* (-111) face of monoclinic-phase HfO2 hydroxylated to 2.3 terminal and 2.3 bridging OH nm⁻² with 2.3 coadsorbed H2O nm⁻², surface Hf atom (bonded to 6 O, and to C of the adsorbate; 2.0 Å below the adsorbate-free surface's top heavy atom) beside intact adsorbed hexafluoroacetylacetone (enol), coverage 0.76 per nm²: HSE06 ΔSCF on r²SCAN+rVV10 geometries (remark: its lab check passed, but had no case like this; its calibration, in a metal, may not carry over; at best metastable, as a reacted form is lower; a bond of the surface opens; less sure for a transition metal in a compound) core-level Hf 4f7/2 binding energy (from the vacuum level of the adsorbate-free surface, calibrated to one measured line) 20.94 eV